First-principles data

[r²SCAN ΔSCF on r²SCAN+rVV10 geometries] La2O3(0001) (hexagonal phase, clean surface), surface O atom (bonded to H and 3 La; donating an H bond to Br; 0.4 Å above the adsorbate-free surface's top heavy atom) beside reacted HBr (split into Br (on La) and H (on O)), at a coverage of 0.83/nm² (remark: its lab check passed, but had no case like this; other products may be lower; a little less sure, as it converged slowly): EB(O 1s) (adsorbate-free surface E_vac = 0, calibrated to one experimental line) = 535.65 eV
[r²SCAN] zincblende carborundum, Ga replacing C (GaC), q = +1, 2 unpaired spins (remark: rough, as its electronic state depends on the k-points): Ga off-site displacement Δr = 0.06 angstrom
[B3LYP-D4/C-PCM] intermediate in the aqueous cleavage of the Si-O bond of Si(CH3)(OH)2-OSiH3 (a cluster model of a low-k organosilicate) by HF, no further explicit waters, etchant at 1 mol/L, associative path; at this point: adduct: r(Si–O_leaving) = 1.728 angstrom, new Si–F bond length = 1.711 angstrom, angle between the newly bound group and the leaving group at the reaction center = 162 degrees
[optB88-vdW//rev-vdW-DF2] the reaction Ru(dmpd)2* → Ru(CH3C(CH)CHC(CH2)CH3)(dmpd)* + H* on Ru(0001) precovered with 10.1 H per nm², 1.59 nm² cell, dmpd: 2,4-dimethylpentadienyl (remark: the same calculation in rev-vdW-DF2 missed its lab check on clean surfaces' barriers; the search may have missed a lower arrangement of the layer; any barrier to entering the layer is left out): transition-state energy relative to the gas-phase reactant = -0.80 eV
[HSE] an O vacancy with added 2 H near the interface of SiO2 on relaxed Si0.5Ge0.5(001), 0.0 Å into the amorphous SiO2 from interface 1 (remark: one site in one model; not checked against measurements): total binding energy with respect to 2 isolated H atoms (positive = stable), with the charge state held at 0 = 4.48 eV, binding energy w.r.t. 2 gas-phase H atoms (positive when bound), Fermi level at the valence band edge of Si0.5Ge0.5 = 4.48 eV, binding energy of 2 H atoms with respect to free atoms, positive for bound, Fermi level at the middle of the Si0.5Ge0.5 band gap = 4.48 eV, binding energy w.r.t. 2 gas-phase H atoms (positive when bound), Fermi level at the conduction band edge of Si0.5Ge0.5 = 4.48 eV
[r²SCAN on HSE06 geometries] wurtzite AlN in P63mc, Y on Al's site next to a vacancy of Al, charge -1, spin 1, about Cs symmetry, nucleus: N with 2 Al at 1.78 to 1.79 Å and 1 Y at 2.10 Å, 3.16 Å from the atom with the most spin: integrated spin magnetization in the atom's Voronoi volume = 0.275 electrons
[ωB97M-V//ωB97X-D3(BJ)] the gas-phase oxygen transfer Ir(Me-amd)(CO) + N2O → IrO(Me-amd)(CO) + N2, Me-amd: N,N'-dimethylacetamidinate (remark: this method missed its lab check on activation energies; strong spin-orbit coupling is left out; a far lower saddle may exist): singlet TS enthalpy relative to isolated reactants (T = 298 K) = -2.8 kJ mol⁻¹
[PBEsol on HSE06 geometries] hafnium(IV) oxide in Pca2_1, Ta–Al defect pair (TaHf–AlHf), charge -1, spin 1/2, about C1 symmetry, nucleus: Hf with 7 O at 2.02 to 2.28 Å, 3.42 Å from the atom with the most spin (remark: hardly checked against measurements for such a metal; the electron may be partly the host's own; the isotropic part lacks core polarization): ¹⁷⁷Hf Fermi contact hyperfine interaction = 15.2 MHz, axial part (A∥ − A_iso)/2 of the ¹⁷⁷Hf hyperfine tensor = 0.48 MHz